Crystal & Symmetry & System & Method & Remark & Result \\
\hline
SrZrSe$_{3}$ (010) & #62 & d$_{slab}$ = 3.9 Å & HSE06 & - & average nearest-neighbor distance ⟨d$_{NN}$⟩ 2.617 angstrom; slab thickness between the outermost nuclei 3.253 angstrom; minimum distance between any two atoms 2.480 angstrom \\
LiZrPtGa (110) & #216 & d$_{slab}$ = 11.1 Å & r2SCAN & - & work function φ 3.22 eV \\
RhCu$_{4}$Zn$_{5}$ (110) & #123 & d$_{slab}$ = 6.3 Å & HSE06 & doubtful: the cells may differ in a second way, such as a distortion that only some of them made, so their differences needn't come from the stated change & work function φ 4.63 eV \\
Ti$_{2}$Se$_{3}$ & #148 & neutral H at an interstitial site (H$_{i}$), supercell size: 30 atoms, chemical potential limit: Ti-rich & r2SCAN & - & ΔE$_{f}$ 0.86 eV \\
In$_{4}$BiTe$_{3}$ & #139 & - & PBEsol & - & DOS within ~0.4 eV of E$_{F}$ 0.360 states/eV per atom \\
C54 TiSi2 & Fddd & Rh substituting for Ti, 1 in 12 & PBEsol & - & substitution energy 0.65 eV \\
Zr4AsN3 & Pm-3m & - & PBEsol & - & V/N 14.0 Å^3/atom \\
ordered Mg$_{0.5}$Zn$_{0.5}$Te (110) & #122 & d$_{slab}$ = 11.1 Å & r2SCAN & - & IP 5.75 eV \\